According to r2SCAN meta-GGA, Ho6NiSe5 [C2/m] (remark: 4f moments left out) has a net spin moment of 0.00 μB/atom.
According to r2SCAN meta-GGA, rutile tantalum dioxide has a net spin moment of 0.00 μB/atom.
At the r2SCAN meta-GGA level, Mn2Fe3Al4 [C2/m] (remark: the magnetic order is undecided) shows a net spin moment of 0.00 μB/atom.
At the r²SCAN+rVV10 level, NaSbI4 [P2/c] shows a net spin moment of 0.00 μB/atom.
According to r²SCAN+D4, Sb2C4O5F12 [C2/c] has a net spin moment of 0.00 μB/atom.
At the r2SCAN meta-GGA level, Mg2FeIr5B2 [P4/mbm] shows a net spin moment of 0.00 μB/atom.
According to r2SCAN meta-GGA, Zr3N [P6322] has a net spin moment of 0.00 μB/atom.
At the r2SCAN meta-GGA level, Pr2Ga [Pnma] (remark: 4f moments left out) shows a net spin moment of 0.00 μB/atom.
According to r²SCAN+U, Cs2MoF6 [P-3m1] (remark: the magnetic order is undecided) has a net spin moment of 0.22 μB/atom.
At the r2SCAN meta-GGA level, MgIn2Ge2 [P-3m1] shows a net spin moment of 0.00 μB/atom.
According to r2SCAN meta-GGA, SrZn2P2 [P-3m1] has a net spin moment of 0.00 μB/atom.
At the r2SCAN meta-GGA level, CdAsP [I212121] shows a net spin moment of 0.00 μB/atom.